DFT results

## Nb6Ga3N2 (space group No. 193), partner: Zn(0001), face: (0 0 1)
r2SCAN+rVV10 results
work of adhesion to Zn(0001) by r2SCAN+rVV10: 3.50 J/m²
wetting ratio with Zn(0001) by r2SCAN+rVV10: 2.94

## Ge/Si0.3125Ge0.6875 on Si(001)
HSE06 with spin–orbit coupling results
electron barrier from the first layer into the second: -0.145 eV
hole barrier from the first layer into the second: 0.341 eV
calculated first layer's gap: 0.455 eV
calculated second layer's gap: 0.651 eV

## NdSb(100) deposited on ZnO(10-10)
r2SCAN+rVV10 results
remark: this method failed a lab check: work of separation
work of separation: 1.12 J/m²

## PbF2(111) deposited on GaAs(111)A, coincidence cell 3
r2SCAN+rVV10 results
work of separation: 0.658 J/m²
shortest distance across: 2.12 Å
interface dipole: -0.568 eV

## ScSb(100) deposited on InN(11-20)
r2SCAN+rVV10 results
shortest distance across: 2.06 Å
interface dipole: -0.0671 eV

## TiGe2 on InGaP2(001)
DFT-r2SCAN results
interface energy: 0.727 J/m²

## Bi2MgO6(101) deposited on cubic HfO2(110)
r2SCAN+rVV10 results
work of separation: 1.97 J/m²
shortest distance across: 2.03 Å
interface dipole: 1.10 eV

## Zr5Te4 (space group No. 87), (120) surface plane
DFT-r2SCAN results
work function: 3.53 eV

## monolayer PdSe2/Re(0001)
r2SCAN+rVV10 results
remark: the sheet didn't stay whole
unrelaxed work of separation: 4.00 J/m²
spacing: 2.10 Å
work function of the contact: 5.04 eV
change of vacuum level on adding the sheet: 0.186 eV

## Ti15C8 (space group No. 8)
DFT-r2SCAN results
energy of formation: -0.75 eV per atom

## hafnium carbodiimide (space group No. 60)
DFT-r2SCAN results
energy of formation: -0.63 eV per atom

## CsPaN2 (space group I-42d)
DFT-r2SCAN results
density: 6.39 g/cm³
cohesive energy: 5.19 eV/atom

## D023 HfAl3 (space group I4/mmm)
DFT-r2SCAN results
net moment: 0.00 μB per atom

## P4/mmm Ba2Nb5O9(001) on F-43m AlSb(110)
r2SCAN+rVV10 results
remark: this method failed a lab check: work of separation
work of separation: 0.674 J/m²

## P63/mmc NiSb(0001) on P-3m1 MgBr2(0001)
r2SCAN+rVV10 results
remark: this method failed a lab check: work of separation
work of separation: 0.631 J/m²

## Ti3Al(10-10) deposited on BaSb2O6(11-20)
r2SCAN+rVV10 results
shortest distance across: 1.90 Å
interface dipole: -0.747 eV

## SrF2(111)/RbHoSe2(11-20) stack, coincidence cell 2
r2SCAN+rVV10 with HSE06 band edges results
remark: 4f levels left out
valence offset (film less substrate): -4.81 eV
conduction offset (film less substrate): 1.70 eV

## CsAuCl3(001) deposited on KHgF3(100)
r2SCAN+rVV10 results
work of separation: 0.425 J/m²
shortest distance across: 2.51 Å
interface dipole: -1.35 eV

## Ag(111) deposited on MgBr2(0001)
r2SCAN+rVV10 results
remark: this method failed a lab check: work of separation
work of separation: 0.313 J/m²

## R-3m Pt3Te4(0001) on P-3m1 MgBr2(0001)
r2SCAN+rVV10 results
shortest distance across: 3.71 Å
interface dipole: 0.180 eV

## InAs0.8125P0.1875/AlSb on GaSb(001)
HSE06 with spin–orbit coupling results
electron barrier from the first layer into the second: 1.31 eV
hole barrier from the first layer into the second: -0.243 eV
calculated first layer's gap: 0.393 eV
calculated second layer's gap: 1.46 eV

## InxGa1−xAs (x = 0.25)/AlAs1−xSbx (x = 0.25) heterojunction, strained to In0.25Ga0.75As (001)
HSE06 with spin–orbit coupling results
electron barrier from the first layer into the second: 0.516 eV
hole barrier from the first layer into the second: 0.194 eV
calculated first layer's gap: 0.883 eV
calculated second layer's gap: 1.59 eV

## CuCl(110) deposited on rhombohedral LaAlO3(11-20)
r2SCAN+rVV10 results
work of separation: 1.07 J/m²
shortest distance across: 1.85 Å
interface dipole: 0.512 eV

## PtTe(0001) on a hexagonal BN(0001) substrate
r2SCAN+rVV10 with HSE06 band edges results
remark: this method failed a lab check: a barrier's change between two metals on one substrate
electron barrier: 3.32 eV
hole barrier: 2.20 eV